Simulation summary

We ran r²SCAN on the (010) surface of Fe3Pt4Al (space group Pmmm) and found that its surface energy is 2.15 J/m2.
When IrGa3 (space group No. 136) (compare: mixture) is calculated with PBEsol against the same mixture relaxed again, the energy in PBEsol above the mixture of its competing phases is 34 meV per atom.
When D019 Fe3Ga is calculated with r²SCAN, the formation energy is -0.09 eV/atom.
When Ba3(PO4)2 (space group R-3m) is calculated with HSE06, the magnetic moment is 0.00 μB/atom.